Computed values

interstitial C near the interface of nitrided SiO2 on the polar faces of 4H-SiC (5.9 Å into the 4H-SiC from interface 1, the Si face, (0001), of 4H-SiC against nitrided SiO2, bonded to 1 C + 2 Si at charge +2, bonded to 1 C + 3 Si at charge -2) was studied in r²SCAN (remark: one site in one model; its rebonding leaves an atom further out short of a bond; the same calculation in HSE06 missed its lab check), where its Fermi level above the 4H-SiC VBM at which charge states 0 and -1 have equal formation energy equals 2.12 eV and its Fermi level above the 4H-SiC VBM at which charge states -1 and -2 have equal formation energy equals 2.16 eV.